First-principles data

When a free-standing 3.07 nm thick (111) film of CoSi2 [Fm-3m] (30 atomic layers, both faces Si-terminated and cut 0.77 Å above the next Co layer, with 8.2 F atoms/nm² adsorbed in an ordered layer on the top face, 300 K, current along [10-1], by projection on atomic spheres) is calculated with r²SCAN, the relative contribution of adsorbed fluorine to the ballistic conductance is 0.4 %, the G_layer/G_total (ballistic, layer 1 from the top, Si) is 0.9 %, the G_layer/G_total (ballistic, layer 2 from the top, Co) is 6.4 %, the G_layer/G_total (ballistic, layer 3 from the top, Si) is 0.8 %, the G_layer/G_total (ballistic, layer 4 from the top, Si) is 0.8 % and the G_layer/G_total (ballistic, layer 5 from the top, Co) is 6.9 %. When a self-supporting film (orientation (111), thickness 1.73 nm) of NiAl [Pm-3m, cubic] (21 atomic layers thick, Al-terminated top and bottom, current in the [10-1] direction at 300 K, site-projected within atomic spheres) is calculated with r²SCAN, the G_layer/G_total (ballistic, layer 1 from the top, Al) is 1.3 %, the G_layer/G_total (ballistic, layer 2 from the top, Ni) is 7.5 %, the G_layer/G_total (ballistic, layer 3 from the top, Al) is 1.0 %, the G_layer/G_total (ballistic, layer 4 from the top, Ni) is 9.3 %, the G_layer/G_total (ballistic, layer 5 from the top, Al) is 0.7 % and the G_layer/G_total (ballistic, layer 6 from the top, Ni) is 9.3 %.